1. rhombohedral Au$_{2}$PdSn$_{4}$ [No. 166]: DFT (r2SCAN) imaginary part of the interband dielectric function at 3 eV 10, imaginary part of the interband dielectric function at 5 eV 5.0
2. Y2Rh3Ga [R-3m]: DFT (r2SCAN) imaginary part of the interband dielectric function at 0.5 eV 42, imaginary part of the interband dielectric function at 0.75 eV 28, imaginary part of the interband dielectric function at 1 eV 31, imaginary part of the interband dielectric function at 1.25 eV 38, imaginary part of the interband dielectric function at 1.5 eV 35, imaginary part of the interband dielectric function at 2 eV 24
3. tetragonal AlNiPdZn [No. 99]: DFT (r2SCAN) imaginary part of the interband dielectric function at 3 eV 8.1, imaginary part of the interband dielectric function at 5 eV 7.9
4. hexagonal Co$_{2}$Sn$_{3}$Ti$_{3}$ [No. 189]: DFT (r2SCAN) imaginary part of the interband dielectric function at 3 eV 20, imaginary part of the interband dielectric function at 5 eV 10